Relaxed structures from a DFT study of randomly placed Cu atoms on Si sites in NiSi2 (Fm-3m); 2.9 per 100 lattice sites, or 4% of the Si sites

They can include metastable forms, forms that only their symmetry keeps from distorting, and reference structures, such as a clean host or a free molecule. Many lattices were held, and may come from another functional. Learned potentials proposed many of the starting structures, and made any amorphous part.

A periodic cell (6 Cu, 69 Ni and 132 Si atoms), relaxed in PBEsol with the lattice free:
207
Lattice="5.3467 -8.0179 8.0542 -10.7661 -8.0763 -2.6944 8.0592 -8.0494 -10.7967" pbc="T T T"
Si -1.409 -14.81 -12.108
Ni 2.65 -13.271 -10.954
Ni -0.1 -16.209 -10.853
Ni -2.723 -13.441 -10.755
Ni 5.38 -10.744 -10.785
Cu 1.315 -14.746 -9.466
Cu 3.974 -14.739 -9.456
Si 1.325 -12.18 -9.466
Si 4.006 -12.187 -9.469
Si -1.368 -17.471 -9.442
Si 1.328 -17.368 -9.446
Si -4.051 -14.768 -9.449
Si -1.258 -14.768 -9.444
Si -1.373 -12.073 -9.445
Si 6.707 -12.088 -9.444
Si 4.025 -9.419 -9.44
Si 6.71 -9.402 -9.445
Ni -0.033 -18.821 -8.103
Ni -2.706 -16.098 -8.125
Ni -5.412 -13.425 -8.111
Ni 2.681 -10.772 -8.109
Ni -2.713 -10.716 -8.076
Ni 8.065 -10.742 -8.102
Ni 5.369 -8.047 -8.106
Ni 2.639 -16.217 -7.98
Ni 5.436 -13.356 -8.031
Ni -0.102 -13.336 -8.019
Si 3.996 -14.759 -6.865
Si 1.357 -20.138 -6.769
Si -1.374 -17.459 -6.778
Si -4.055 -14.765 -6.771
Si -1.375 -14.763 -6.757
Si 1.316 -14.757 -6.846
Si 6.705 -14.776 -6.752
Si -6.746 -12.09 -6.769
Si -4.066 -12.071 -6.764
Si 4.022 -12.086 -6.758
Si 4.012 -9.399 -6.779
Si 6.726 -9.384 -6.765
Si 4.029 -6.707 -6.758
Si 1.298 -17.492 -6.735
Si 4.009 -17.472 -6.734
Si 1.322 -12.078 -6.731
Si 6.734 -12.061 -6.733
Si 9.399 -12.075 -6.731
Si -1.387 -12.049 -6.703
Si -4.049 -9.359 -6.736
Si -1.351 -9.408 -6.73
Si 1.35 -9.435 -6.744
Ni 2.653 -18.822 -5.389
Ni -0.047 -16.132 -5.432
Ni 5.358 -16.1 -5.424
Ni -2.744 -13.428 -5.413
Ni 2.668 -13.418 -5.425
Ni 8.068 -13.412 -5.393
Ni -5.403 -10.736 -5.406
Ni -0.005 -10.733 -5.371
Ni 5.367 -10.71 -5.436
Ni -2.688 -8.081 -5.371
Ni 2.683 -8.054 -5.422
Si 6.652 -20.062 -4.239
Si 1.215 -20.122 -4.06
Si 3.967 -20.144 -4.051
Si -1.389 -17.536 -4.075
Si 1.322 -17.435 -4.077
Si 3.995 -17.435 -4.098
Si 6.698 -17.428 -4.071
Si 9.403 -17.385 -4.069
Si -4.065 -14.765 -4.058
Si -1.404 -14.827 -4.096
Si 1.308 -14.767 -4.121
Si 6.703 -14.755 -4.082
Si 4.015 -14.748 -4.109
Si 9.401 -14.746 -4.059
Si 12.116 -14.734 -4.118
Si -6.741 -12.095 -4.074
Si -4.061 -12.087 -4.055
Si -1.372 -12.095 -4.064
Si 4.021 -12.069 -4.09
Si 6.703 -12.061 -4.079
Si 1.34 -9.391 -4.057
Si 4.051 -9.362 -4.082
Si 6.677 -9.336 -4.098
Si 1.338 -6.72 -4.062
Si 4.009 -6.692 -4.078
Si 1.322 -4.027 -4.061
Si 1.334 -12.093 -3.969
Si 9.393 -12.057 -3.968
Si -9.421 -9.426 -4.047
Si -6.733 -9.384 -4.031
Si -4.059 -9.393 -4.038
Si -1.348 -9.414 -4.031
Si -4.042 -6.737 -3.999
Si -1.373 -6.709 -4.045
Ni 2.671 -16.072 -2.756
Ni -0.102 -13.508 -2.811
Ni 10.818 -13.46 -2.791
Ni 2.756 -10.667 -2.792
Ni 7.963 -10.641 -2.799
Ni 5.324 -18.768 -2.749
Ni 0.036 -18.693 -2.653
Ni -2.744 -16.129 -2.723
Ni 8.044 -16.069 -2.705
Ni -5.404 -13.425 -2.7
Ni 5.372 -13.402 -2.748
Ni -8.079 -10.782 -2.721
Ni -2.712 -10.768 -2.726
Ni -5.402 -8.076 -2.668
Ni 0.006 -8.051 -2.725
Ni 5.358 -7.996 -2.718
Ni -2.699 -5.37 -2.709
Ni 2.672 -5.369 -2.713
Si 1.306 -20.097 -1.37
Si 6.696 -17.471 -1.406
Si -1.374 -17.423 -1.367
Si 3.988 -17.432 -1.398
Si 1.328 -17.35 -1.368
Si -4.038 -14.753 -1.361
Si -1.383 -14.757 -1.385
Si 4.053 -14.778 -1.423
Si 6.681 -14.755 -1.375
Si 1.317 -14.662 -1.383
Si 12.085 -14.737 -1.381
Si 9.374 -14.627 -1.385
Si -4.028 -12.069 -1.35
Cu 1.323 -12.082 -1.38
Si 3.945 -12.077 -1.375
Si 6.748 -12.051 -1.39
Cu 9.385 -12.049 -1.378
Si -9.437 -9.454 -1.374
Si 1.328 -9.508 -1.354
Si -6.753 -9.408 -1.357
Si -4.041 -9.407 -1.354
Si -1.374 -9.391 -1.406
Si 4.013 -9.376 -1.384
Si 6.677 -9.382 -1.378
Si -1.358 -6.714 -1.376
Si 1.32 -6.738 -1.362
Si 4.008 -6.702 -1.353
Si -4.026 -3.996 -1.412
Si -1.369 -4.04 -1.36
Si 1.334 -4.048 -1.353
Si -6.733 -12.083 -1.349
Si -1.255 -12.093 -1.34
Si -4.08 -6.686 -1.284
Si -6.739 -6.73 -1.237
Ni -2.667 -8.072 -0.114
Ni -0.041 -16.06 -0.029
Ni 5.359 -16.144 -0.044
Ni 2.806 -13.548 -0.046
Ni 7.943 -13.452 0.031
Ni -2.69 -13.405 -0.023
Ni -5.405 -10.73 -0.02
Ni 5.332 -10.724 -0.038
Ni -0.145 -10.626 -0.009
Ni 2.664 -8.057 -0.018
Ni -0.018 -5.376 -0.01
Ni -0.01 -0.035 -0.011
Si 9.36 -12.03 1.201
Si -1.39 -17.409 1.297
Si 4.032 -14.791 1.335
Si 6.641 -14.756 1.323
Si -4.036 -14.73 1.313
Si -1.376 -14.745 1.339
Si 1.333 -14.664 1.3
Cu 1.34 -12.076 1.308
Si 3.897 -12.054 1.304
Si 6.644 -12.058 1.317
Si -6.729 -12.05 1.33
Si -4.017 -12.039 1.314
Si 1.304 -9.475 1.322
Si 4.013 -9.38 1.332
Si 6.674 -9.379 1.303
Si -1.404 -9.347 1.331
Si -4.083 -9.249 1.302
Si -1.472 -6.711 1.325
Si 1.304 -6.737 1.331
Si 4.001 -6.701 1.321
Si 1.328 -4.033 1.332
Si -1.28 -12.054 1.426
Ni -5.366 -13.398 2.649
Ni 8.024 -10.702 2.649
Ni -2.79 -10.642 2.596
Ni -2.741 -16.1 2.672
Ni -0.038 -13.548 2.696
Ni 5.321 -13.391 2.676
Ni 2.724 -10.641 2.74
Ni -0.031 -8.026 2.669
Ni 5.373 -8.005 2.67
Ni 2.672 -5.355 2.679
Si 1.215 -12.039 3.926
Si -4.074 -14.76 4.027
Si -3.968 -12.055 4.016
Si 3.97 -12.055 4.011
Cu -1.406 -12.045 4.046
Si -1.38 -9.448 3.991
Si 6.692 -9.365 4.016
Si 1.334 -9.344 4.003
Si 4.028 -9.342 4.028
Si 1.315 -6.699 4.02
Si 4.036 -6.668 4.026
Si -1.41 -14.679 4.079
Ni -2.825 -13.487 5.446
Ni 5.347 -10.715 5.367
Ni 0.046 -10.594 5.39
Ni 2.688 -8.004 5.362
Si 3.997 -9.375 6.704

A periodic cell (6 Cu, 69 Ni and 132 Si atoms), relaxed in PBEsol with the lattice free:
207
Lattice="8.0524 8.0264 -5.3376 -10.7771 8.0573 -2.6834 0.0078 8.0685 13.4192" pbc="T T T"
Si -1.417 14.774 -6.757
Si -4.094 14.741 -6.679
Ni 7.936 8.09 -5.283
Ni -0.02 10.71 -5.339
Ni -2.743 13.412 -5.338
Si 4.037 6.695 -4.01
Si -4.057 9.37 -4.02
Si -1.378 9.38 -4.002
Si 1.312 9.366 -4.003
Si 4.013 9.372 -4.007
Si 6.684 9.408 -3.985
Si 3.997 12.027 -4.04
Cu -6.743 12.061 -4.008
Si -4.164 12.072 -4.007
Si -1.398 12.066 -4.023
Si 1.317 12.061 -4.026
Si -1.38 14.736 -4.026
Si 1.317 14.748 -4.016
Si -4.061 14.773 -4.01
Ni 2.621 5.438 -2.737
Ni -5.403 8.047 -2.673
Ni -0.054 8.04 -2.652
Ni -2.728 10.731 -2.674
Ni 2.655 10.714 -2.669
Ni -0.025 13.397 -2.684
Ni -2.695 16.106 -2.672
Ni 5.353 8.046 -2.648
Ni -8.158 10.651 -2.584
Ni -5.334 13.504 -2.592
Si -6.754 12.079 -1.426
Si -4.04 4.017 -1.331
Si -1.319 4.03 -1.322
Si 1.462 4.016 -1.3
Si 4.024 6.615 -1.323
Si -6.744 6.72 -1.327
Si -4.052 6.715 -1.306
Si -1.369 6.693 -1.277
Si 1.332 6.701 -1.326
Si -9.492 9.369 -1.316
Si -6.746 9.383 -1.334
Si -4.062 9.382 -1.324
Si -1.385 9.384 -1.318
Si 1.319 9.373 -1.323
Si 4.019 9.398 -1.327
Si 6.693 9.401 -1.311
Si -4.048 12.09 -1.333
Si -1.368 12.066 -1.335
Si 1.321 12.067 -1.334
Si 4.009 12.151 -1.314
Si -1.333 14.745 -1.343
Si 1.417 14.732 -1.33
Si -4.02 14.786 -1.292
Si -4.071 17.444 -1.344
Si -1.356 17.43 -1.32
Ni -2.69 2.662 -0.031
Ni -5.39 5.374 0
Ni 0.013 5.377 0.026
Ni -2.713 8.046 0.033
Ni 2.694 8.044 0.001
Ni -8.108 8.058 0.002
Ni -0.035 10.722 0.001
Ni 5.349 10.735 0.018
Ni -5.398 10.754 -0.015
Ni -2.681 13.414 0.03
Ni -5.403 16.118 0.031
Ni -0.006 16.072 -0.001
Ni -2.732 18.75 0.002
Ni 2.585 13.33 0.092
Si -1.329 3.99 1.312
Si -9.417 9.424 1.335
Si -6.77 9.425 1.312
Si -4.052 9.404 1.346
Si 1.364 9.419 1.332
Si -9.439 12.086 1.349
Si -6.747 12.082 1.316
Si 4.015 14.75 1.271
Si -6.774 14.757 1.347
Si -1.378 17.413 1.329
Si 1.334 4.017 1.359
Si -4.044 6.709 1.45
Si 1.34 6.714 1.357
Si 4.024 6.714 1.361
Si -1.364 9.378 1.369
Si 4.019 9.391 1.361
Si 1.296 12.036 1.392
Si -4.049 12.058 1.352
Si -1.352 12.062 1.373
Si 4.016 12.078 1.359
Si 6.701 12.065 1.363
Si -4.06 14.754 1.351
Si -1.342 14.751 1.366
Si 1.335 14.757 1.374
Si 1.329 17.422 1.361
Si -4.062 17.452 1.372
Si -1.378 20.105 1.358
Si -1.352 6.723 1.459
Ni -2.695 5.239 2.558
Ni -5.467 8.13 2.606
Ni 0.071 8.133 2.635
Ni -0.081 18.709 2.629
Ni -2.771 21.387 2.627
Ni -0.013 2.698 2.721
Ni 2.677 5.365 2.688
Ni -2.704 10.717 2.704
Ni 2.692 10.732 2.727
Ni -8.078 10.761 2.687
Ni -5.409 13.403 2.681
Ni -0.019 13.41 2.733
Ni 5.358 13.418 2.673
Ni -2.711 16.089 2.69
Ni 2.67 16.103 2.72
Si -1.352 4.142 4.04
Cu -4.025 6.731 4.036
Cu -1.365 6.716 4.047
Si 1.246 6.712 4.041
Si -4.041 9.293 4.043
Si -6.724 9.412 4.017
Si -4.048 12.049 4.032
Si 4.032 12.092 4.043
Si 6.695 12.075 4.002
Si -4.054 14.744 4.014
Si -6.74 14.758 4.037
Si -1.351 14.776 4.039
Si 1.339 14.781 4.05
Si 4.03 14.751 4.014
Si 6.716 14.807 4.017
Si -6.761 17.454 4.037
Si -4.029 17.47 4.019
Si -1.351 17.453 4.035
Si 1.358 17.537 4.05
Si -4.035 20.13 4.047
Si -1.257 20.221 4.032
Si -1.353 9.305 4.064
Si 1.332 9.39 4.061
Si 4.024 9.389 4.052
Si -1.36 12.03 4.053
Si -9.389 12.078 4.07
Si -6.744 12.08 4.053
Si 1.331 12.071 4.059
Ni -2.699 13.429 5.341
Ni -5.373 16.117 5.319
Ni 0.082 5.294 5.447
Ni 2.692 8.033 5.377
Ni -0.009 10.727 5.403
Ni 5.362 10.741 5.385
Ni -5.407 10.751 5.364
Ni -8.042 13.42 5.412
Ni 2.675 13.412 5.389
Ni 5.33 15.967 5.448
Ni -0.009 16.109 5.387
Ni -2.674 18.795 5.36
Ni -2.687 8.206 5.532
Ni 2.767 18.693 5.467
Ni -0.023 21.473 5.538
Si -1.329 6.727 6.624
Si 1.374 6.675 6.738
Si 1.347 9.385 6.726
Si -4.082 12.126 6.695
Si -1.372 12.083 6.714
Si 1.329 12.071 6.737
Si 6.812 14.727 6.725
Si -6.736 14.814 6.712
Si -4.02 14.803 6.685
Si -1.359 14.75 6.714
Si 1.338 14.761 6.729
Si -4.015 17.423 6.687
Si 1.338 17.439 6.735
Si 4.07 17.378 6.743
Si -6.721 17.475 6.684
Si -1.347 17.459 6.718
Si -4.027 20.128 6.716
Si -1.375 20.129 6.746
Si 1.362 20.099 6.662
Si -4.061 9.464 6.758
Si -6.715 12.103 6.82
Si 4.039 12.082 6.751
Si 4.025 14.718 6.764
Si -9.402 14.779 6.81
Si -1.343 9.431 6.885
Ni 0.091 7.983 8.016
Ni -2.783 10.872 8.04
Ni -5.339 13.55 7.995
Ni -8.012 16.207 7.996
Ni -5.304 18.722 7.988
Ni 2.683 10.749 8.063
Ni -0.029 13.41 8.057
Ni 5.38 13.39 8.092
Ni -2.67 16.1 8.065
Ni 2.667 16.093 8.088
Si -3.929 9.391 9.407
Cu -1.337 9.417 9.403
Si 1.261 9.408 9.418
Si -1.369 12.008 9.439
Cu -6.709 12.084 9.385
Si -4.146 12.13 9.41
Si 1.342 12.089 9.409
Si -6.828 14.734 9.396
Si -1.364 14.734 9.418
Cu -9.445 14.801 9.378
Si -4.061 14.779 9.417
Si 1.286 14.774 9.401
Si -6.74 17.535 9.401
Si 4.027 12.067 9.513
Ni 0.085 10.821 10.832
Ni -2.7 13.439 10.772
Si -1.345 9.393 11.966
Si 1.352 9.316 12.097

A periodic cell (6 Cu, 69 Ni and 132 Si atoms), relaxed in PBEsol with the lattice free:
207
Lattice="-2.6735 -13.4355 0.0002 -10.742 2.6968 -8.0725 5.3523 -2.6879 -13.4262" pbc="T T T"
Si -6.72 -12.07 -20.168
Cu -6.719 -9.376 -20.166
Si -6.711 -6.827 -20.163
Si -6.713 -4.051 -20.176
Si -4.045 -1.318 -20.166
Ni -5.363 -13.461 -18.803
Ni -8.071 -10.894 -18.816
Ni -2.681 -5.32 -18.78
Ni -5.391 -2.677 -18.821
Ni -5.305 -7.995 -18.737
Si -6.821 -9.385 -17.568
Si -6.718 -12.097 -17.475
Si -4.052 -12.082 -17.475
Si -4.052 -9.398 -17.487
Si -6.704 -6.697 -17.459
Si -6.731 -4.023 -17.476
Si -4.032 -3.994 -17.457
Si -6.751 -1.31 -17.483
Si -4.052 -1.337 -17.466
Si -1.34 -1.341 -17.458
Si -9.442 -12.024 -17.445
Si -4.021 -6.679 -17.442
Si -1.361 -6.691 -17.446
Si -1.319 -3.998 -17.444
Ni -2.702 -13.406 -16.115
Ni -0.044 -10.752 -16.115
Ni -5.393 -10.729 -16.15
Ni -7.992 -7.962 -16.056
Ni -2.689 -8.048 -16.107
Ni -5.366 -5.321 -16.105
Ni -0.011 -5.345 -16.115
Ni -8.068 -2.661 -16.144
Ni -2.689 -2.664 -16.106
Ni -5.397 -0.003 -16.126
Si -9.392 -9.376 -14.868
Si -9.421 -12.087 -14.787
Si -6.715 -12.087 -14.813
Si -4.047 -12.064 -14.792
Si -1.34 -12.092 -14.753
Si 1.353 -12.091 -14.758
Si -6.72 -9.386 -14.812
Si -4.045 -9.403 -14.804
Si -1.357 -9.397 -14.767
Si 1.313 -9.381 -14.802
Si -9.482 -6.685 -14.762
Si -6.716 -6.671 -14.754
Si -4.036 -6.693 -14.778
Si -1.356 -6.69 -14.77
Si 1.328 -6.691 -14.779
Si -6.745 -4.005 -14.78
Si -4.032 -4 -14.759
Si 1.332 -4.02 -14.754
Si -6.744 -1.33 -14.787
Si -4.05 -1.329 -14.777
Si -1.346 -1.334 -14.762
Si -1.368 -14.739 -14.733
Si -1.351 -4.013 -14.744
Ni -5.367 -13.416 -13.451
Ni -8.048 -10.77 -13.478
Ni 2.606 -10.68 -13.502
Ni -0.022 -8.041 -13.457
Ni 0.008 -13.412 -13.403
Ni -2.706 -10.741 -13.441
Ni -5.347 -8.052 -13.45
Ni -2.697 -5.353 -13.42
Ni 2.696 -5.38 -13.447
Ni -8.069 -5.344 -13.421
Ni -5.403 -2.669 -13.442
Ni -0.025 -2.683 -13.408
Ni -8.067 -0.007 -13.416
Si -6.682 -9.438 -12.153
Si 1.332 -14.803 -12.097
Si -9.416 -12.08 -12.111
Si -6.723 -12.089 -12.109
Si -4.006 -12.11 -12.091
Si -1.327 -12.076 -12.076
Si -9.366 -9.432 -12.111
Si -4.026 -9.395 -12.086
Si -1.371 -9.369 -12.091
Si 1.33 -9.391 -12.095
Si 1.371 -6.757 -12.114
Si -6.713 -6.709 -12.107
Si -4.035 -6.704 -12.081
Si -1.356 -6.714 -12.087
Si -9.43 -4.009 -12.106
Si -6.716 -4.031 -12.082
Si -4.053 -4.017 -12.087
Si 1.339 -4.036 -12.102
Si 4.004 -4.036 -12.104
Si -9.404 -1.37 -12.103
Si -6.734 -1.34 -12.082
Si -4.064 -1.311 -12.113
Si -1.36 -1.333 -12.081
Si 1.341 -1.347 -12.079
Si 1.431 -12.077 -11.989
Si -9.391 -6.707 -11.997
Si -1.354 -4.024 -11.983
Ni -2.667 -13.457 -10.752
Ni -10.738 -10.764 -10.765
Ni -5.359 -10.774 -10.772
Ni -0.073 -10.659 -10.807
Ni -7.952 -8.142 -10.831
Ni 2.717 -8.092 -10.762
Ni 0.066 -5.443 -10.834
Ni -10.832 -5.293 -10.834
Ni -2.771 -2.61 -10.809
Ni -2.703 -8.042 -10.741
Ni -5.378 -5.375 -10.742
Ni -8.051 -2.712 -10.745
Ni 2.651 -2.701 -10.736
Ni -5.395 0.026 -10.749
Si -9.358 -9.353 -9.457
Si -9.4 -12.062 -9.41
Si -6.686 -12.106 -9.409
Si -4.013 -12.148 -9.424
Si -1.251 -12.087 -9.404
Cu 1.34 -12.058 -9.395
Si 1.346 -9.481 -9.401
Si -12.086 -9.417 -9.436
Si -6.696 -9.426 -9.418
Si -4.035 -9.407 -9.416
Si -11.991 -6.708 -9.352
Cu -9.376 -6.694 -9.45
Si -6.801 -6.722 -9.4
Si -4.076 -6.739 -9.399
Si 1.37 -6.724 -9.441
Si -1.344 -6.638 -9.407
Si -9.4 -4.134 -9.415
Si -6.694 -4.035 -9.4
Si -3.945 -4.045 -9.396
Cu -1.361 -4.049 -9.397
Si 1.222 -4.034 -9.395
Si -9.372 -1.394 -9.388
Si -1.343 -1.438 -9.378
Si -6.717 -1.347 -9.412
Si -4.037 -1.331 -9.403
Si 1.329 -1.339 -9.377
Si -9.389 1.33 -9.415
Si -1.343 -9.362 -9.322
Ni -2.742 -10.798 -8.159
Ni -8.031 -10.767 -8.072
Ni -10.725 -8.207 -8.094
Ni -5.397 -8.089 -8.059
Ni 0.072 -7.994 -8.133
Ni -10.726 -2.717 -8.062
Ni -5.37 -2.679 -8.078
Ni -2.678 -0.021 -8.061
Ni -0.061 -13.473 -7.98
Ni -2.777 -5.49 -8
Ni -7.989 -5.306 -7.986
Ni 0.042 -2.623 -7.974
Ni -8.039 -0.002 -8.05
Si -9.491 -6.714 -6.823
Si -1.367 -4.071 -6.826
Si -6.675 -12.098 -6.72
Si -4.006 -12.092 -6.731
Si -1.32 -11.954 -6.722
Si -9.384 -9.417 -6.736
Si -6.699 -9.417 -6.717
Si -3.934 -9.411 -6.722
Cu -1.343 -9.398 -6.704
Si -4.093 -6.752 -6.686
Si -1.362 -6.825 -6.712
Si -6.737 -6.725 -6.717
Si 1.332 -6.713 -6.722
Si -4.063 -4.074 -6.739
Si -9.379 -4.014 -6.703
Si -6.699 -3.994 -6.695
Si 1.328 -4.021 -6.713
Si -4.02 -1.351 -6.729
Si -9.397 -1.346 -6.728
Si -6.683 -1.33 -6.713
Si 1.329 -1.318 -6.656
Si -6.694 1.341 -6.72
Si -1.333 -1.332 -6.607
Ni -2.753 -2.763 -5.464
Ni -2.612 -13.325 -5.41
Ni -5.349 -10.75 -5.376
Ni -8.068 -8.069 -5.392
Ni -0.019 -5.365 -5.404
Ni -5.335 0.007 -5.37
Ni 0.099 -10.791 -5.295
Ni -2.786 -8.005 -5.287
Ni -5.416 -5.373 -5.343
Si -1.348 -9.402 -4.1
Si -1.381 -6.66 -4.056
Si -1.341 -3.941 -4.071
Si -4.013 -12.16 -4.013
Si -6.693 -12.077 -4.02
Si -1.314 -12.068 -4.013
Si -6.705 -9.402 -4.047
Si -4.024 -9.436 -4.001
Si -6.745 -6.727 -4.035
Si -4.057 -6.684 -3.997
Si -4.037 -4.015 -4.046
Si -3.916 -1.339 -4.034
Cu -1.349 -1.349 -4.024
Si 1.241 -1.336 -4.033
Ni -2.672 -10.744 -2.672
Ni -2.696 -5.316 -2.695
Ni 0.085 -2.78 -2.628
Ni -2.754 0.084 -2.604
Si -1.335 -1.357 -1.459
Si -1.355 -6.699 -1.362
Si -4.006 -12.078 -1.326
Si -1.318 -4.052 -1.345
Ni -0.012 -0.038 -0.025
